crystal	space group	case	functional	remark	result
sodium gold cadmium sulfide NaAuCdS2	P3m1	-	r2SCAN	-	E_f -0.68 eV atom⁻¹
copper aluminum silicide CuAl4Si	R-3m	-	revTPSS	-	DOS near E_F (about ±0.2 eV) 0.312 states/eV per atom
silver tin fluoride AgSnF6	P-1	-1.5% isotropic strain within the (001) plane	PBEsol	-	DOS near E_F (about ±0.2 eV) 0.603 states/eV per atom; E(ε) − E(0) 0.316 meV/atom; average in-plane stress (σ_xx + σ_yy)/2 (tensile > 0) -0.203 GPa
Mn2BaPAs	I4mm	-	PBEsol	without LO-TO splitting	ω_max(Γ) 381 cm⁻¹
GaAlAsBi	P3m1	-	HSE06	doubtful: it includes the strain energy of another functional's geometry	E_f -0.23 eV atom⁻¹
TiAl3-type Ni3Ta	-	-	PBEsol	-	phonon resistivity ρ_ph perpendicular to c at T = 300 K 8.479 μΩ cm; 300 K lattice-scattering resistivity along c 12.37 μΩ cm; electron-phonon mass enhancement parameter λ 0.153; conduction-electron mean free path at 300 K 14.72 nm
AlInSi2S6	Cm	+1.2% uniaxial strain along [100]	r²SCAN+D3(BJ)	-	E(ε) − E(0) 0.395 meV/atom; uniaxial normal stress (compression negative) 0.488 GPa
PbB2Se2S2	C2	-	WC	-	mixing energy relative to PbB2Se4 and PbB2S4 in the I422 structure 4.764 meV/atom
barium silver germanide BaAgGe3	I4mm	-	PBEsol	-	atomic volume 22.2 Å^3/atom
Ni-Al compound NiAl5	I4/mcm	-	HSE06	-	theoretical E_gap 0.00 eV
BeZn3Se2STe	Cm	-	HSE06	-	atomic volume 22.1 Å^3/atom
calcium scandium nitride CaSc3N	Pm-3m	-	PBEsol	-	lowest q = 0 optical phonon frequency ν_opt (minus sign if imaginary) 167.7 cm⁻¹
Al3In5As4Sb4	R3m	-	PET-OMat-S (machine-learned potential)	-	modulus of rigidity (Hill average) 23.58 GPa; E_VRH 60.41 GPa; elastic tensor component C11 80.60 GPa; elastic tensor component C12 30.56 GPa; elastic tensor component C13 25.08 GPa; elastic tensor component C33 90.98 GPa
indium gold antimonide In4AuSb5	R3m	-	PET-OMat-S (machine-learned potential)	without LO-TO splitting	ω_max(Γ) 163 cm⁻¹
Cu2HgSiSSe3	Cm	-	r2SCAN	-	E_f -0.39 eV atom⁻¹
Y-Pt-Cu-Al compound Y2Pt3CuAl2	P3m1	-	r2SCAN	-	intrinsic resistivity at 300 K 23.8 μΩ cm